DFT results

* hexagonal ordered Mg0.125Cd0.875O (P-6m2): hybrid DFT (HSE06) theoretical band gap 1.20 eV
* monoclinic CaSbO2Cl (P21/m), (100) surface: r2SCAN+rVV10 surface energy 0.42 J/m2
* orthorhombic BaCdO2 (Pnma), element: O, site: O2: the Bethe-Salpeter equation for an X-ray absorption spectrum (on r2SCAN's bands) (remark: at one of O's 2 sites) cross-section at the first peak of the O K edge by the Bethe-Salpeter equation 1.46 Mb
* BaZn2O3 (Cmc21), (010) surface: DFT (r2SCAN) surface energy 0.71 J/m2
* Ce3Ta2N6 (I4/mmm): DFT (r2SCAN) volume 14.6 Å³/atom
* tetragonal RbZn4P3 (P4/mmm): r2SCAN for the defects, against the other code's G0W0 band edges p-type doping limit above G0W0's valence-band top -0.06 eV, n-type doping limit below G0W0's conduction-band bottom -0.38 eV
* rhombohedral Sb2Se2S (R-3m): DFT (r2SCAN) formation energy -0.26 eV/atom
* hexagonal SmCdGa (P-62m), (20-21) surface: DFT (r2SCAN) surface energy 1.21 J/m2